First-principles data

We ran LDA on GeSb4Se7 (space group P-3m1) (+3% shear strain between [1-100] and [0001]) and found that its total energy per atom referenced to zero strain is 2.969 meV per atom and its shear stress is 1.318 GPa.

We ran PET-MAD-S 1.6+D3(BJ) (machine-learned potential) on macedonite (PbTiO3) (-1% biaxial strain in the (110) plane) (remark: doubtful: it relaxed to a cell whose proportions differ from the given one's by over 8%) and found that its total energy per atom referenced to zero strain is 1.620 meV per atom and its average of the two in-plane principal stresses (tension taken as positive) is -2.098 GPa.